Computed values

Ba4 Ni5 O20 Ti4 [P3m1] / r2SCAN+U / mean atomic volume: 11.9 Å³/atom
Cu2 F1 O2 Rh1 [P2₁/m] / r²SCAN / mean atomic volume: 12.3 Å³/atom
C5 Cu1 [P3̄m1] / r2SCAN+rVV10 / mean atomic volume: 6.6 Å³/atom
Ga1 Ni1 Te2 [I4/mmm] / r2SCAN+rVV10 / mean atomic volume: 22.9 Å³/atom
In1 Sb1 Sn2 [R3m] / r2SCAN+rVV10 / mean atomic volume: 35.0 Å³/atom
Ge1 Ti2 Zn3 [P6₃/mmc] / r²SCAN / mean atomic volume: 14.9 Å³/atom
Cu4HfO4 [P2/c] / r²SCAN / mean atomic volume: 12.7 Å³/atom
O10 Y6 [C2/m] / r²SCAN / mean atomic volume: 13.2 Å³/atom